Calculated properties

P adatom on W(211) by transition-state theory on r2SCAN+rVV10 with PBEsol's prefactor (remark: this method missed its lab check on barriers; the program warned about an electronic state; the slab's magnetism may be an artefact) -> adatom hop rate per path along the second-easiest diffusion direction at 25 °C 1.4e-07 s⁻¹, adatom hop rate per path along the second-easiest diffusion direction at 100 °C 0.0012 s⁻¹, adatom hop rate per path along the second-easiest diffusion direction at 250 °C 34 s⁻¹, adatom hop rate per path along the second-easiest diffusion direction at 400 °C 10000 s⁻¹
Mg adatom on bare GaN(10-10) by transition-state theory on r2SCAN+rVV10 (remark: this method missed its lab check on barriers; a lower site may have been missed; the adatom is metastable, as it's lower once it enters or rearranges the surface; the prefactor is assumed, and may be tenfold off) -> adatom hop rate per path along the second-easiest diffusion direction at 25 °C 1.3e-08 s⁻¹, adatom hop rate per path along the second-easiest diffusion direction at 100 °C 0.00024 s⁻¹, adatom hop rate per path along the second-easiest diffusion direction at 250 °C 18 s⁻¹, adatom hop rate per path along the second-easiest diffusion direction at 400 °C 9800 s⁻¹
Pt adatom on Ru(10-10) by transition-state theory on PBEsol (remark: the same calculation in r2SCAN+rVV10 missed its lab check on barriers) -> adatom hop rate per path along the second-easiest diffusion direction at 25 °C 7e-10 s⁻¹, adatom hop rate per path along the second-easiest diffusion direction at 100 °C 1.4e-05 s⁻¹, adatom hop rate per path along the second-easiest diffusion direction at 250 °C 1.1 s⁻¹, adatom hop rate per path along the second-easiest diffusion direction at 400 °C 550 s⁻¹